Simulation summary

Compound & Space group & System & Method & Result \\
\hline
LaTiNbO₆ & No. 14 & - & r2SCAN meta-GGA & calculated density 5.49 g/cm3; energy above the convex hull of competing phases -3 meV/atom; cohesive energy 6.96 eV/atom \\
Sr₂Cu₂Br & No. 187 & - & r2SCAN meta-GGA & calculated density 4.66 g/cm3; energy above the convex hull of competing phases -14 meV/atom; cohesive energy 3.33 eV/atom; DOS at the Fermi level 0.44 per eV per atom \\
Cs₃Sn₂Br₉ & No. 164 & - & r2SCAN+rVV10 & calculated density 4.48 g/cm3; energy above the convex hull of competing phases 8 meV/atom; cohesive energy 3.03 eV/atom \\
Ca₃Be₃W₂O₁₂ & No. 230 & - & r2SCAN meta-GGA & calculated density 5.60 g/cm3; energy above the convex hull of competing phases 45 meV/atom; cohesive energy 6.29 eV/atom \\
KTlSe₂ & No. 122 & - & r2SCAN meta-GGA & calculated density 4.89 g/cm3; energy above the convex hull of competing phases 42 meV/atom; cohesive energy 2.76 eV/atom \\
Li₃AuS₂ & No. 72 & - & r2SCAN+D4 & calculated density 4.63 g/cm3; energy above the convex hull of competing phases -5 meV/atom \\
MgNbC₂O₅ & No. 2 & - & r2SCAN+rVV10 & calculated density 3.08 g/cm3; energy above the convex hull of competing phases 263 meV/atom; cohesive energy 6.26 eV/atom \\
Ba2ZrSe4 & I4/mmm & - & r2SCAN+rVV10 & calculated density 5.18 g/cm3; energy above the convex hull of competing phases 47 meV/atom; cohesive energy 5.08 eV/atom \\
Sr₂Pd₂N & No. 47 & - & r2SCAN meta-GGA & calculated density 6.18 g/cm3; energy above the convex hull of competing phases 118 meV/atom; DOS at the Fermi level 0.44 per eV per atom \\
Pt2B & P-3m1 & - & r2SCAN+rVV10 & calculated density 17.02 g/cm3; energy above the convex hull of competing phases 101 meV/atom; cohesive energy 6.35 eV/atom; DOS at the Fermi level 0.30 per eV per atom \\
Li₂Mg₂HgCd₅ & No. 38 & - & r2SCAN meta-GGA & calculated density 6.92 g/cm3; cohesive energy 1.43 eV/atom; DOS at the Fermi level 0.258 per eV per atom \\
Rb₂Pd₃S₄ & No. 69 & - & r2SCAN meta-GGA & calculated density 4.56 g/cm3; energy above the convex hull of competing phases -67 meV/atom; cohesive energy 3.71 eV/atom \\
KCuP & No. 187 & - & GGA-PBE & calculated density 3.19 g/cm3; energy above the convex hull of competing phases 89 meV/atom; cohesive energy 2.88 eV/atom; DOS at the Fermi level 0.69 per eV per atom \\
CaTe₄O₁₂ & No. 204 & no spin & r2SCAN meta-GGA & calculated density 5.46 g/cm3; cohesive energy 3.84 eV/atom; DOS at the Fermi level 0.095 per eV per atom \\
Y₃InO & No. 221 & - & r2SCAN meta-GGA & calculated density 6.08 g/cm3; energy above the convex hull of competing phases 14 meV/atom; cohesive energy 5.09 eV/atom; DOS at the Fermi level 0.58 per eV per atom \\
SrPtGe & Pnma & - & r2SCAN meta-GGA & calculated density 9.12 g/cm3; energy above the convex hull of competing phases 142 meV/atom; cohesive energy 4.64 eV/atom; DOS at the Fermi level 0.49 per eV per atom \\